formula; space group; case; method; remark; result
Zr2CoSi2(010) surface; C2/m; thickness t = 7.7 Å; PET-OMat-S (machine-learned potential); -; surface energy 2.21 J/m²
WFe2Al(110) surface; P4/mmm; thickness t = 12.1 Å; PBEsol; -; density of states within about 0.2 eV of the Fermi level 1.018 states/eV per atom
Mg2PtPd3; Cmmm; neutral Pd vacancy (next to 4 Mg, 4 Pd and 4 Pt), 36-atom cell, from the pure elements; MACE-MPA-0 (machine-learned potential); -; formation energy 1.39 eV
ordered Cd0.75Hg0.25S0.75Se0.25(010) surface; Cm; thickness t = 8.4 Å; HSE06; -; calculated smallest direct gap 2.375 eV
In2AlAs3(110) surface; C222_1; thickness t = 5.6 Å; WC; doubtful: the cells may differ in a second way, such as a distortion that only some of them made, so their differences needn't come from the stated change; electron affinity 3.76 eV
ordered TaW0.8Mo0.2(101) surface; P4/mmm; thickness t = 12.6 Å; BEEF-vdW; -; work function 4.23 eV
Cu3AgNb4O12; P1; -; r²SCAN; -; electron effective mass 0.99 electron masses
GaB4As5; Imm2; (100) surface, 5.2 Å film; r²SCAN; -; "mean distance to the nearest neighbour 2.091 Å; distance between the film's outermost nuclei 4.365 Å; shortest distance between two atoms 2.028 Å"
In5AlAs3Sb3; Pm; V_In^0 defect (site 2 of 5), 24-atom supercell, elemental reference states; PET-OMat-S (machine-learned potential); -; formation energy 2.52 eV
Hf2RuPdBi2(010) surface; I-42d; thickness t = 4.5 Å; PBEsol; -; ionization energy 4.08 eV
Au3In2Sb; Cmcm; -; PBEsol; -; "density of states within about 0.4 eV of the Fermi level 0.370 states/eV per atom; shear modulus (Hill average) 20.86 GPa; Young's modulus (Hill average) 58.14 GPa; Poisson's ratio (Hill average) 0.394; longitudinal speed of sound in a polycrystal 3.186 km/s; transverse speed of sound in a polycrystal 1.334 km/s"
TaRhP; Pnma; -; r²SCAN; -; "lattice constant a 6.311 Å; lattice constant b 3.734 Å; lattice constant c 7.161 Å; density 12.39 g/cm³; mean distance to the nearest neighbour 2.412 Å; shortest distance between two atoms 2.336 Å"